With PBEsol on HSE06 geometries, we obtain for a C dangling bond (backed by three Si) (charge 0; spin moment 1 μB; 0.8 Å into the 4H-SiC from the interface; nearest its centre are C at 0.0 Å, Si at 1.8 Å and Si at 1.8 Å) in a stack of SiO2 (nitrided) on SiC (4H polytype, (11-20) plane) (remark: atoms' shifts narrowly missed their lab check; one small model of the interface) a defect-induced initial-state C 1s core-level shift for one atom 3.0 Å from the defect center of 0.01 eV, a defect-induced initial-state N 1s core-level shift for one atom 3.1 Å from the defect center of -0.01 eV, a defect-induced initial-state C 1s core-level shift for one atom 3.1 Å from the defect center of 0.02 eV, a defect-induced initial-state Si 2p core-level shift for one atom 3.3 Å from the defect center of -0.01 eV, a defect-induced initial-state O 1s core-level shift for one atom 3.4 Å from the defect center of -0.06 eV and an initial-state contribution to the defect-induced Si 2p binding-energy shift ΔEB, averaged over 2 atoms at a distance of 3.4 Å from the defect center of 0.01 eV.